First-principles data

We ran LDA on trigonal Ga₂Cr₂Se₅ in No. 164 and found that its density of states within about 0.2 eV of the Fermi level is 0.485 states/eV per atom, its shear modulus (Hill average) is 21.48 GPa, its Young's modulus (Hill average) is 54.86 GPa, its elastic constant C11 is 83.31 GPa, its elastic constant C12 is 27.45 GPa and its elastic constant C13 is 21.16 GPa. We ran PET-MAD-S 1.6 (machine-learned potential) on NaAgIn2Se4 in Ama2 and found that its formation energy is -0.69 eV per atom. When RuBC in P21/m is calculated with r²SCAN, the density of states within about 0.4 eV of the Fermi level is 0.398 states/eV per atom. We ran PET-OMat-S (machine-learned potential) on monoclinic PdTe₅ in No. 12 (ε_biax = +1% in the (001) plane) and found that its energy relative to the unstrained cell is 0.855 meV/atom and its mean in-plane stress, positive in tension is 0.437 GPa. We ran r²SCAN on tetragonal BiPtLaO in No. 129 and found that its formation energy is -1.83 eV per atom. We ran GGA-PBEsol on cubic PdV₃ in No. 221 and found that its formation energy is 0.01 eV per atom. We ran GGA-PBEsol on Ti2RuPt3Si4 in P-4m2 (at 15 GPa) and found that its density of states within about 0.2 eV of the Fermi level is 0.384 states/eV per atom. We ran HSE on Pb2STe in R3m and found that its calculated band gap is 0.96 eV.